Computed values

Crystal	Space group	Case	Theory	Remark	Principal ¹¹B hyperfine coupling constant of smallest magnitude [MHz]	Principal ¹¹B hyperfine coupling constant with the second-largest absolute value [MHz]	¹¹B hyperfine tensor eigenvalue of largest magnitude [MHz]	Core contribution to A_iso(¹¹B) [MHz]
cubic BN	F-43m	complex of a substitutional C impurity at the B site and a vacant B site (C_B–Va_B), charge -1, spin 1/2, about Cs symmetry, nucleus: B with 4 N at 1.51 to 1.59 Å, 1.51 Å from the atom with the most spin	HSE06	in a test radical the isotropic part was over 25% off the all-electron value	-13.9	-21.9	-22.6	2.22